DFT results

Compound & Symmetry & System & Method & Remark & (0/2−) charge transition level above the VBM [eV] & (0/2−) charge transition level below the CBM [eV] \\
\hline
CuHgSeBr & Pmma & vacant selenium site (Va$_\text{Se}$) & DD-RSH-CAM & further charges may be stable & 2.50 & 0.05 \\